Q: What does r2SCAN+U give for Fe2ZrO5 in No. 63?
A: The vibrational free energy at 50 K is 66 meV per atom, the vibrational free energy at 100 K is 65 meV per atom, the vibrational free energy at 200 K is 57 meV per atom, the vibrational free energy at 298 K is 42 meV per atom, the vibrational free energy at 600 K is -42 meV per atom and the vibrational free energy at 1000 K is -209 meV per atom.

Task: estimate the r2SCAN+U and HSE06 result for ZnAl2VO6 in C2/c.
Answer: maximum polar-mode LO frequency ωLO 980 cm⁻¹

Task: estimate the r2SCAN + spin-orbit coupling result for n-type conduction in simmonsite Na2LiAlF6.
Answer: S at carrier concentration 1e+18 cm⁻³ and T = 300 K -426 μV K⁻¹, S at carrier concentration 1e+19 cm⁻³ and T = 300 K -233 μV K⁻¹ and S at carrier concentration 1e+20 cm⁻³ and T = 300 K -80 μV K⁻¹

Q: What does r2SCAN + spin-orbit coupling give for NbSe2Br2 in C2/m (remark: The undoped crystal's own electrons and holes change the coefficient by 10 μV/K or more up to 10¹⁹ per cm³ at 900 K, and the second set's often at heavier doping and lower temperature too. Those values, of which some even have their sign reversed, hang on the gap, and on giving electrons and holes the same relaxation time. r2SCAN usually makes a gap too narrow. HSE06 gives these bands a gap of 1.73 eV)?
A: The Seebeck coefficient along the maximum-conductivity direction at zero doping and T = 600 K is -998 μV K⁻¹, the Seebeck coefficient along the maximum-conductivity direction at zero doping and T = 900 K is -717 μV K⁻¹, the intrinsic Seebeck coefficient along the second most conductive axis at 600 K is 568 μV K⁻¹, the intrinsic Seebeck coefficient along the second most conductive axis at 900 K is 377 μV K⁻¹, the thermopower S at 600 K (undoped, direction of third-highest electrical conductivity) is 419 μV K⁻¹ and the thermopower S at 900 K (undoped, direction of third-highest electrical conductivity) is 306 μV K⁻¹.